Al1 Au1 Ti1 (space group F-43m), Pb substitutional on Al (Pb(Al)), 1 in every 8 substituted / PET-OMat-S (machine-learned potential) / ΔE_sub 1.19 eV
Ge1 La2 Ni2 Si1 (space group P-6m2), neutral Ge vacancy (V(Ge)), 24-atom simulation cell / DFT-HSE06 / density of electronic states g(E) within roughly 0.4 eV on either side of the Fermi level 0.580 states/eV per atom
Cu10 I2 Sn5 Te13 (space group P1), pair in the close arrangement / DFT-r2SCAN (remark: doubtful: the reference from which the result counts may be unsound) / energy of the pair relative to the two isolated defects 0.197 eV
Ir1 O6 Sr4 (space group R-3c) / HSEsol / calculated largest energy gap near the Fermi level 2.306 eV / calculated occupied-unoccupied gap 1.035 eV / largest atomic spin magnetic moment 0.688 Bohr magnetons
Al1 Nb5 W4 (space group P4/mmm), neutral Nb vacancy (V(Nb)) (next to 4 Al, 6 Nb and 4 W), 40-atom simulation cell / DFT-r2SCAN / mean radial shift ⟨Δr⟩ of the defect's first neighbours (negative if inward) -0.053 Å / displacement d_max of the most displaced host atom 0.188 Å
Al5 Ni2 Ta1 Ti2 (space group P4/mbm), neutral antisite Ta on the Ni sublattice (Ta(Ni)), 40-atom simulation cell / DFT-r2SCAN / mean radial shift ⟨Δr⟩ of the defect's first neighbours (negative if inward) 0.077 Å / displacement d_max of the most displaced host atom 0.210 Å
Ge5 Sn3 (space group Cm) / LAK / density of electronic states g(E) within roughly 0.4 eV on either side of the Fermi level 0.048 states/eV per atom
(11-20) Al2 As1 In3 N4 surface (space group R3m), thickness t = 7.0 Å / DFT-HSE06 / calculated minimum direct band gap 0.917 eV
Ba1 F12 Rh2 (space group P-1) / DFT (LDA) / largest atomic spin magnetic moment 1.054 Bohr magnetons
n = 2 Ruddlesden–Popper Sr3Ti2O7, Na substitutional on Sr (Na(Sr)) (12-fold site), 1 in every 6 substituted / DFT-PBEsol / total spin moment ms of the cell 0.997 Bohr magnetons / largest atomic spin magnetic moment 0.146 Bohr magnetons
K3SiTe3 (space group C2/m) / HSEsol / calculated largest energy gap near the Fermi level 2.644 eV / calculated occupied-unoccupied gap 2.644 eV
Sr3InO (space group P63/mmc), (10-10) surface, 12.6 Å film / DFT-r2SCAN / density of electronic states g(E) within roughly 0.2 eV on either side of the Fermi level 0.739 states/eV per atom
Cr1 Mo5 P4 Zr1 (space group Amm2) / SevenNet-l3i5 (machine-learned potential) / volume 14.8 Å³ per atom
(11-20) Cd1 Cl6 In1 Ti1 surface (space group P312), thickness t = 13.2 Å / r2SCAN+rVV10 (remark: doubtful: it includes the strain energy of another functional's geometry) / surface energy per unit area 0.22 J m⁻²
(010) C4 N1 Zr5 surface (space group Immm), thickness t = 9.3 Å / BEEF-vdW / density of electronic states g(E) within roughly 0.2 eV on either side of the Fermi level 0.236 states/eV per atom
(110) Ba1 Ca1 Sr4 surface (space group P4/mmm), thickness t = 13.3 Å / HSEsol (remark: doubtful: the cells may differ in a second way, such as a distortion that only some of them made, so their differences needn't come from the stated change) / E_vac − EF 2.57 eV